DFT results

1. reaction Ti(N(CH3)2)2Cl2* → Ti(N(CH3)2)Cl2* + N(CH3)2* on Al-terminated γ-TiAl(110) precovered with 3.7 CH3CH(CH2)CH3 per nm², lateral cell area: 1.37 nm²: optB88-vdW//rev-vdW-DF2 (remark: the same calculation in rev-vdW-DF2 missed its lab check on clean surfaces' barriers; the surface itself rearranges; the layer rearranges into a higher form than its reference, and a lower one may exist; may include a further rebuilding of the surface) activation energy from the adsorbed reactant 2.06 eV, apparent activation energy relative to the gas-phase reactant 1.28 eV
2. SiH2Cl2* scission to SiHCl2* + H* on Si-terminated CoSi2 (111) precovered by 3.4 C5H4Et (EtCp) nm⁻², lateral cell area: 1.49 nm²: RPBE//rev-vdW-DF2 (remark: the layer has a lower arrangement that the search missed; the barrier may be too high, as the path starts above the reactants' lowest state; DFT didn't follow the whole path; the reactant is unbound in this method, so this means little) activation energy from the adsorbed reactant 0.82 eV
3. the reaction CH3CH(CH3)OH* → CH3CH(CH3)O* + H* on Mo(110) precovered with 5.3 I per nm², 1.12 nm² cell: rev-vdW-DF2 (remark: this method missed its lab check on clean surfaces' barriers) activation energy from the adsorbed reactant 0.46 eV, difference in gas-referenced transition-state energy between the covered and clean surfaces (covered − clean) 0.49 eV
4. AlCl3(ad) → AlCl2(ad) + Cl(ad) on Al/Ni-terminated NiAl(110) precovered with 22.4 × 10¹⁴ Ni atoms/cm², lateral cell area: 0.94 nm²: optB88-vdW//rev-vdW-DF2 (remark: the same calculation in rev-vdW-DF2 missed its lab check on clean surfaces' barriers; the surface itself rearranges; the program warned about an electronic state; the layer rearranges into a higher form than its reference, and a lower one may exist) activation energy from the adsorbed reactant 0.33 eV